## bare monoclinic ZrO2(001), ordered monolayer of the thiol C18H38S (R-SH → RS* + H*, R = octadecyl, H* on a surface anion)
r2SCAN+rVV10 on rev-vdW-DF2 geometries results
remark: this kind of calculation missed its lab check; at one density or more, includes a rearrangement of the surface
more stable of the coverages 2.48 and 3.73 by energy per molecule: 3.73 molecules/nm²

## clean Ta(110), ordered monolayer of the alkyne C8H6 (R-C≡CH → RCC* + ½ H2, R = phenyl)
optB88-vdW on rev-vdW-DF2 geometries results
remark: this kind of calculation missed its lab check
grafting density σ with minimum energy per molecule (σ = 3.72, 4.35 or 5.21): 3.72 molecules/nm²